DFT results

[DFT-PBEsol] trigonal GeSi2C2Sn (P3m1, #156), (11-20) surface plane, t_film = 3.5 Å: γ_surf = 0.82 J m-2
[rSCAN] Ni2Ga3 (P-3m1), (0001) surface, 14.8 Å film (remark: doubtful: it includes the strain energy of another functional's geometry): γ_surf = 1.62 J m-2
[DFT (r2SCAN)] monoclinic MoTaO4 (P21/c, #14), (001) surface plane, t_film = 9.9 Å (remark: doubtful: it includes the strain energy of another functional's geometry): γ_surf = 1.16 J m-2
[DFT (LDA)] InBSb2 (P3m1), (11-20) surface, 6.1 Å film (remark: doubtful: it includes the strain energy of another functional's geometry): γ_surf = 0.22 J m-2
[DFT-PBEsol] monoclinic ZnCdMgO3 (P21/m, #11), (100) surface plane, t_film = 11.0 Å: γ_surf = 1.83 J m-2
[DFT-PBE] orthorhombic cerium monosilicide (Pnma, #62), (001) surface plane, t_film = 5.9 Å: γ_surf = 1.17 J m-2
[DFT-PBE] tetragonal CdCa3O4 (P4/mmm, #123), (110) surface plane, t_film = 7.1 Å (remark: doubtful: it includes the strain energy of another functional's geometry): γ_surf = 0.70 J m-2
[revPBE] LiInAsCl (R3m), (11-20) surface, 4.2 Å film: γ_surf = 0.28 J m-2
[RPBE] monoclinic VNbO5 (Cm, #8), (010) surface plane, t_film = 9.3 Å (remark: doubtful: it includes the strain energy of another functional's geometry): γ_surf = 0.42 J m-2
[PET-MAD-S 1.6 (machine-learned potential)] rhombohedral Mg2AsCl (R3m, #160), (11-20) surface plane, t_film = 6.5 Å: γ_surf = 0.36 J m-2
[SevenNet-0 (machine-learned potential)] trigonal palladium ditelluride (P-3m1, #164), (10-10) surface plane, t_film = 14.2 Å: γ_surf = 0.16 J m-2
[EAM (force field)] trigonal AlCuNi (P3m1, #156), (11-20) surface plane, t_film = 5.3 Å: γ_surf = 1.54 J m-2
[PBE+D3] orthorhombic ZnHg2STe2 (Imm2, #44), (010) surface plane, t_film = 8.8 Å (remark: doubtful: it includes the strain energy of another functional's geometry): γ_surf = 0.32 J m-2
[DFT-PBE] α-lead(IV) oxide (Pbcn, #60), (100) surface plane, t_film = 10.1 Å (remark: doubtful: it includes the strain energy of another functional's geometry): γ_surf = 1.27 J m-2
[vdW-DF2] MnSb (P63/mmc), (10-10) surface, 13.8 Å film (remark: doubtful: it includes the strain energy of another functional's geometry): γ_surf = 0.46 J m-2
[DFT (LDA)] orthorhombic PbSiGe2 (Pmn21, #31), (100) surface plane, t_film = 4.2 Å (remark: doubtful: it includes the strain energy of another functional's geometry): γ_surf = 0.55 J m-2
[DFT (r2SCAN)] tetragonal ZnCd2SSe2 (I-4m2, #119), (100) surface plane, t_film = 6.3 Å: γ_surf = 0.44 J m-2
[DFT (LDA)] alpha-PbO2-type stannic oxide, (001) surface plane, t_film = 10.5 Å: γ_surf = 1.84 J m-2
[MACE-MPA-0 (machine-learned potential)] argutite (germanium oxide), (100) surface plane, t_film = 6.7 Å: γ_surf = 0.90 J m-2
[DFT-PBE] orthorhombic Al5P3As2 (Imm2, #44), (100) surface plane, t_film = 7.9 Å: γ_surf = 0.80 J m-2
[PET-OMat-S (machine-learned potential)] hexagonal FeNi (P-6m2, #187), (11-20) surface plane, t_film = 6.2 Å: γ_surf = 2.41 J m-2
[DFT (r2SCAN)] Nb2WMo (Cmmm), (010) surface, 4.5 Å film (remark: doubtful: it includes the strain energy of another functional's geometry): γ_surf = 2.71 J m-2
[DFT-PBE] rhombohedral MgGaInO4 (R3m, #160), (11-20) surface plane, t_film = 8.4 Å (remark: doubtful: it includes the strain energy of another functional's geometry): γ_surf = 1.08 J m-2
[DFT (LDA)] tetragonal WO3 (P4/ncc), (100) surface, 5.3 Å film (remark: doubtful: it includes the strain energy of another functional's geometry): γ_surf = 1.14 J m-2
[DFT-PBEsol] orthorhombic Zn5S3SeTe (Imm2, #44), (010) surface plane, t_film = 3.9 Å: γ_surf = 0.35 J m-2
[PET-OMAD-S (machine-learned potential)] zinc-blende ZnS (F-43m), (110) surface, 5.7 Å film: γ_surf = 0.54 J m-2
[DFT-PBE] monoclinic InSc2Y2N5 (C2/m, #12), (100) surface plane, t_film = 9.6 Å: γ_surf = 2.58 J m-2
[revTPSS] orthorhombic NaSi2N3 (Cmc21, #36), (110) surface plane, t_film = 14.3 Å (remark: doubtful: it includes the strain energy of another functional's geometry): γ_surf = 1.43 J m-2
[PET-OMat-S (machine-learned potential)] titania(B) (C2/m, #12), (001) surface plane, t_film = 18.8 Å: γ_surf = 0.39 J m-2; vs experiment: TiO2 (rutile, P42/mnm): mean surface energy = 2.2 J/m² (surface enthalpy)
[PET-MAD-S 1.6 (machine-learned potential)] rhombohedral Bi (R-3m), (11-20) surface, 9.2 Å film: γ_surf = 0.33 J m-2; vs experiment: Bi (phase not stated): mean surface energy = 0.55 J/m² (523 K, approximate value)
[DFT-PBE] tetragonal Ba-122, (101) surface plane, t_film = 11.4 Å (remark: doubtful): γ_surf = 1.18 J m-2
[DFT-PBE] cubic SnAgLi2 (Fm-3m, #225), (110) surface plane, t_film = 6.9 Å: γ_surf = 0.61 J m-2